Crystal & Space group & Case & Method & Remark & Result \\
\hline
single Al adatom at a B-type step on Al(111) with 50% Cu in the edge row, at every other site & - & - & r²SCAN+rVV10 & this method missed its lab check on metal adatoms; the added element's arrangement is assumed & adsorption energy at the step's foot, from the free atom (negative if bound) -3.456 eV \\
diamond cubic Si & - & fluorine interstitial next to selenium on a lattice site, charge 0, spin 1/2, about Cs symmetry, nucleus: Si with 4 Si at 2.36 to 2.37 Å, 5.83 Å from the atom with the most spin, mean of 6 alike & PBEsol on HSE06 geometries & probably depends on the cell's size; sensitive to the k-mesh & net spin on the atom (in its Voronoi cell) 0.005 electrons \\
monoclinic HfO$_2$ & P2$_1$/c & tin dopant on a hafnium site next to an indium dopant on a hafnium site, spin-1/2 center with charge 0 and roughly C1 symmetry & r²SCAN on HSE06 geometries & a lower, rearranged state exists & net spin on all the Hf atoms -0.04 electrons; net spin on all the In atoms -0.01 electrons; net spin on all the O atoms 1.04 electrons; net spin on all the Sn atoms 0.00 electrons \\
Si_2Ge≡Ge• dangling bond with added F, near the SiO$_2$/relaxed Si$_{0.5}$Ge$_{0.5}$(001) interface & - & 1.4 Å deep in Si$_{0.5}$Ge$_{0.5}$, measured from interface 1 & r2SCAN & one site in one model; the site was built around H, so may be tight; a lower structure may be missing; not checked against measurements & binding energy (positive if bound) relative to interstitial F 8.8 Å into the Si0.5Ge0.5 (Fermi level at the VBM of Si0.5Ge0.5) 1.59 eV; binding energy (positive if bound) relative to interstitial F 8.8 Å into the Si0.5Ge0.5 (Fermi level at mid-gap of Si0.5Ge0.5) 1.81 eV; binding energy (positive if bound) relative to interstitial F 8.8 Å into the Si0.5Ge0.5 (Fermi level at the CBM of Si0.5Ge0.5) 1.28 eV \\
initial complex formed between W(NH$_2$)$_3$Br$_2$ and NH$_3$ in the gas phase before protolytic cleavage to W(NH$_2$)$_4$Br and HBr & - & spin multiplicity 2 & PBE0-D3(BJ)//ωB97X-D3(BJ) & not checked against measurements; strong spin-orbit coupling is left out & enthalpy at 298 K relative to the separated reactants -62.2 kJ/mol \\
Ge(100)-(2×1) with 0.5 ML OH and 0.5 ML H (one of each on every dimer, OH all on one side of the row) & - & band of the N-C stretch of CH2 bonded to C and N (mixed with the C-C stretch of CH3 bonded to C; rock of CH3 bonded to C; 2 modes per cell) at the reacting site after the step O-H* + Hf(NEtMe)4 → O-Hf(NEtMe)3* + HNEtMe, supercell cross-section 1.3 nm² & rev-vdW-DF2 & the product may have lower forms & harmonic wavenumber (intensity-weighted mean) 866 cm-1 \\
aqueous reaction in which H$_2$O$_2$ combined with HF oxidizes the silicon–silicon bond of Si(SiH$_3$)$_3$-SiH$_3$ (a molecular model of silicon) & - & microsolvated by 3 additional waters, 1 M etchant with its components preassociated, oxidation via a stepwise route & PBE0-D3(BJ)/SMD//B3LYP-D4 & this method missed its lab check & Gibbs energy of the reactant complex relative to the separated reactants (25 °C) 27.3 kJ/mol; Gibbs energy of the first transition state relative to the separated reactants (Si-F forms and 2 H transfers, 25 °C) 72.9 kJ/mol; Gibbs energy of the first intermediate relative to the separated reactants (with the bond whole, 25 °C) 70.8 kJ/mol; Gibbs energy of the second transition state relative to the separated reactants (Si-Si breaks, 25 °C) 86.8 kJ/mol; Gibbs energy of the second intermediate relative to the separated reactants (with the bond broken and nothing in its place, 25 °C) 76.7 kJ/mol; Gibbs energy of the third transition state relative to the separated reactants (Si-O forms, O-O breaks and H transfer, 25 °C) 115.2 kJ/mol \\
the gas-phase dissociative electron attachment e⁻ + IrMe(CO)3 → Ir(CO)3 + CH3⁻ & - & - & CCSD(T)//ωB97X-D3(BJ) & not checked against measurements & thermochemical threshold energy at 0 K 2.81 eV \\
Mo & Im-3m & randomly distributed substitutional Ru on Mo sites, 12.0 defects per 100 lattice sites, static lattice, directionally averaged & LDA + Kubo-Greenwood on PBEsol geometries & - & residual resistivity 24.6 μΩ cm; residual resistivity per defect concentration 2.1 μΩ cm per % of sites \\
HfSiO4 & I41/amd & La on Hf's site next to La on Hf's site, charge -1, spin 1/2, about C2h symmetry, nucleus: O with 1 Si at 1.61 Å and 2 La at 2.33 to 2.38 Å, with the most spin, mean of 2 alike & HSE06 & - & principal ¹⁷O hyperfine value (smallest in size) 22.4 MHz; principal ¹⁷O hyperfine value (middle in size) 23.3 MHz; principal ¹⁷O hyperfine value (largest in size) -106 MHz; core-polarization part of the isotropic ¹⁷O hyperfine coupling 36.5 MHz \\
ZrO$_2$ glass & - & reaction Zr-O + HBr → Zr-Br + H-O of one molecule with one Zr-O bond, scission of a representative 2.05 Å bond, with 7 O around the attacked zirconium and 3 Zr around the leaving oxygen, whose other bonds lie 98° and 140° from it & PBE0-D3(BJ) on r²SCAN+rVV10 geometries & a learned potential made the glass; the molecule falls apart with no barrier; the attacked bond doesn't fully break & calculated gap of the cell at Γ (in the product) 5.44 eV \\
ZB GaAs & - & iron interstitial, charge +1, spin 3/2, about C3v symmetry, nucleus: Fe with 4 Ga at 2.56 to 2.62 Å and 6 As at 2.78 to 2.89 Å, part of the defect and with the most spin & r²SCAN on HSE06 geometries & - & net spin on the atom (in its Voronoi cell) 2.842 electrons \\
reaction Hf(CH3O)(MeCp)2(CH3)* → Hf(CH3O)(MeCp)2* + CH3* on Hf/N-terminated HfN(100) & - & - & rev-vdW-DF2 & this method missed its lab check; DFT didn't follow the whole path & activation barrier from the adsorbed reactant 0.79 eV; energy of the transition state relative to the gas-phase reactant -1.47 eV \\
a-In–Ga–Zn–O with cation ratio In:Ga:Zn = 1:3:2 & - & Ga atom (neighbours O at 1.84, 1.88, 2.05 and 2.08 Å; H at 1.63 Å; nearest metal Zn at 2.89 Å; 1.63 Å from the defect) at an O vacancy holding two H (charge 0; as two H on metals; the missing O was bonded to 2 Ga and 2 Zn; nearest metals Zn at 1.9 Å, Ga at 2.0 Å, Ga at 2.1 Å, Zn at 2.4 Å and Zn at 3.4 Å) & HSE06 on r²SCAN geometries & such values missed their lab check; a learned potential made the glass & quadrupole coupling C_Q of ⁷¹Ga 17.2 MHz; field-gradient asymmetry η 0.10 \\
TeH⁺ + NiPr$_2$ + 2e⁻ channel in electron ionization of gas-phase TeH(NiPr$_2$) & - & - & r²SCAN-D4//ωB97X-D3(BJ) & not checked against measurements & thermochemical threshold energy at 0 K 10.43 eV \\
amorphous In-Ga-Zn oxide (In:Ga:Zn = 3:1:2) & - & O atom (neighbours Ga at 1.92 Å (which has 5 O), Zn at 2.07 Å (4 O), In at 2.14 Å (5 O), Zn at 2.22 Å (5 O)), defect-free, quenched sample 6, 1 eV broadening, energy scale calibrated to ZnO's measured peak & LAK with a full core hole on r²SCAN geometries & not checked against measurements; a learned potential made the glass & peak cross-section of the O K-edge absorption (1st of 3 peaks) 1.33 Mb; peak cross-section of the O K-edge absorption (2nd of 3 peaks) 0.60 Mb; peak cross-section of the O K-edge absorption (3rd of 3 peaks) 0.35 Mb \\
H_i point defect near the interface of a-La$_2$O$_3$ on a-SiO$_2$ & - & charge-dependent bonding (+1: 1 La + 1 O, -1: 3 La), 1.6 Å within a-La$_2$O$_3$ from interface 1 & TASK & one site in one model; the H stays a proton, with its electrons on the stack's own atoms; not converged with the cell's size; its depth differs with its charge; the same calculation in HSE06 missed its lab check & effective correlation energy U (charge 0) -3.49 eV \\
wurtzite AlN & P63mc & C on N's site next to O on N's site, charge +1, spin 1/2, about C1 symmetry, nucleus: C with 4 Al at 1.91 to 2.04 Å, part of the defect and with the most spin & r²SCAN on HSE06 geometries & - & net spin on the atom (in its Voronoi cell) 0.594 electrons \\
clean Ru(0001) surface & - & C atom (bonded to H and 2 C, and to Ru of the surface; one of 2 alike) of intact adsorbed HfCp2Me2, adsorbed at a surface density of 0.99 × 10¹⁴ per cm² & PBEsol ΔSCF on r²SCAN+rVV10 geometries & its lab check passed, but had no case like this; partly dissociated, with a bond stretched by over 18% & core-level C 1s binding energy (from the Fermi level, calibrated to one measured line) 284.18 eV \\
a-In–Ga–Zn–O with cation ratio In:Ga:Zn = 1:4:1 & - & O atom (bonded to 1 In, 2 Ga and 1 Zn; 3.63 Å from the defect) at an O vacancy (charge 0; the missing O was bonded to 1 In, 1 Ga and 1 Zn; nearest metals In at 2.3 Å, Zn at 2.3 Å, Ga at 2.6 Å, Ga at 2.6 Å and Zn at 3.2 Å) & r2SCAN & not checked against measurements; a learned potential made the glass; it may ionize in a larger cell; includes a lasting rearrangement of the glass; with the core hole its sign may differ & initial-state O 1s binding-energy shift (relative to its element's mean in the defect-free film) 0.10 eV; initial-state O 1s binding-energy shift (relative to the same atom without the defect) -0.01 eV \\
CeO$_2$ & Fm-3m & mode I cleavage on (311), cubic fluorite phase & r2SCAN & this method missed its lab check; the clean faces are a reconstruction, which may need heat to form; leaves out plastic flow and lattice trapping & Griffith mode-I fracture toughness (lowest over the crack front's directions) 0.78 MPa m^0.5; Griffith mode-I fracture toughness (highest over the crack front's directions) 0.80 MPa m^0.5 \\
a-In–Ga–Zn–O with cation ratio In:Ga:Zn = 2:3:1 & - & Zn atom (bonded to 4 O; 2.89 Å from the defect) at interstitial H (charge -1; as H on metal; nearest metals Zn at 1.7 Å, Ga at 2.0 Å, In at 2.2 Å, In at 2.3 Å and Zn at 2.9 Å) & r2SCAN & such values missed their lab check; a learned potential made the glass; usually not the lowest form at this charge & quadrupole coupling C_Q of ⁶⁷Zn 22.2 MHz; field-gradient asymmetry η 0.75 \\
the reaction Si2H6* → 2 SiH3* on Co/Si-terminated CoSi(100) precovered with 3.4 CH2CHCH2 per nm² & - & 1.17 nm² cell & RPBE//rev-vdW-DF2 & the layer rearranges into a higher form than its reference, and a lower one may exist; an adsorbed state may be short-lived; it may split as it lands; only an estimate, as no saddle converged & activation barrier from the adsorbed reactant 1.11 eV \\
alpha-Al2O3 & R-3c & N on O's site next to Zn on Al's site, charge +1, spin 1/2, about C1 symmetry, nucleus: O with 1 N at 1.42 Å, 1 Zn at 1.97 Å and 2 Al at 1.99 to 2.16 Å, 1.42 Å from the atom with the most spin & r²SCAN on HSE06 geometries & this charge is never the stable one & quadrupole coupling eQVzz/h of ¹⁷O -12.5 MHz; net spin on the atom (in its Voronoi cell) 0.115 electrons \\
hydroxylated α-cristobalite SiO$_2$(101) (single silanols, 4.9 OH/nm²) & - & band of the N-C stretch of CH3 bonded to N (mixed with the C-C stretch of CH3 bonded to C; one mode per cell) at the reacting site before the step O-Hf(NEtMe)(OH)2* + H2O → O-Hf(OH)3* + HNEtMe (earlier: Hf(NEtMe)4 binds at O-H and loses NEtMe as HNEtMe, then H2O replaces the grafted group's NEtMe with OH, releasing HNEtMe (twice)), supercell cross-section 1.6 nm² & rev-vdW-DF2 & - & mean length of the stretching bonds 1.462 Å \\
reaction Ti(C6H6)2(g) + 2 SiCl4(g) + 7 H2(g) → TiSi2(s) + C6H6(g) + 3 C2H4(g) + 8 HCl(g) & - & - & CCSD(T) with measured sublimation enthalpies and rev-vdW-DF2's formation energy of the solid & - & reaction enthalpy at 298 K 4.92 eV \\
Hf(NEtMe)4 adsorbed on bare bixbyite Y2O3(111) & - & undissociated, 0.52 molecules/nm² & r²SCAN+rVV10 & - & shortest bond from adsorbate N to surface Y 2.51 Å; shortest bond from adsorbate Hf to surface O 2.12 Å; largest change in Hf-N bond length on adsorption 0.165 Å; largest change in C-N bond length on adsorption 0.023 Å; largest change in C-H bond length on adsorption 0.018 Å \\
gas-phase dissociative electron attachment e⁻ + NbHEt4 → NbHEt3 + C2H5⁻ & - & - & B2GP-PLYP-D3(BJ)//ωB97X-D3(BJ) & not checked against measurements & thermochemical threshold energy at 0 K 2.33 eV \\
heavily doped GaP (F-43m) with 1.56% substitution of P by Si ([Si] = 3.9×10²⁰ cm⁻³) & - & neutral dopants in a periodic supercell, undoped r2SCAN lattice parameters, without SOC & LAK on r²SCAN geometries & not checked against measurements & Fermi level below the valence band edge 0.120 eV; Fermi level below the conduction band edge 2.266 eV \\
H in place of one Al atom in the top plane of the Al-terminated RuAl(100) surface & - & H sits at the side of the vacancy, whose formation is included & r²SCAN+rVV10 on rescaled rev-vdW-DF2 geometries & the same calculation in rev-vdW-DF2 missed its lab check on pure metals & substitution energy (H taken from gaseous ½ H2, Al returned to solid Al) 1.96 eV; segregation energy (from the like site 5.8 Å deep, negative if this site is favored) -2.29 eV \\
TiN & Fm-3m & periodically ordered alloy containing 1 Co_Ti per 8 Ti lattice sites, neutral Ti7CoN8 cell of symmetry Fm-3m, in tension along [100], other stresses relaxed & r2SCAN & - & distance between the Co-N neighbours that the load stretches most (at 12.5% tensile strain) 2.506 Å; distance between the Co-N neighbours that the load stretches most (at 15% tensile strain) 2.576 Å; distance between the Co-N neighbours that the load stretches most (at 17.5% tensile strain) 2.650 Å; distance between the Co-N neighbours that the load stretches most (at 20% tensile strain) 2.722 Å \\
A-La$_2$O$_3$ & - & silicon dopant on a lanthanum site next to a germanium dopant on a lanthanum site, charge -1, spin 1/2, about C1 symmetry, nucleus: La with 7 O at 2.32 to 2.75 Å, 3.86 Å from the atom with the most spin & DD-PBE0 on HSE06 geometries & this charge is never the stable one; the isotropic part lacks core polarization & isotropic ¹³⁹La hyperfine coupling a 9.72 MHz; axial ¹³⁹La hyperfine coupling b (A∥ = a + 2b) 1.72 MHz \\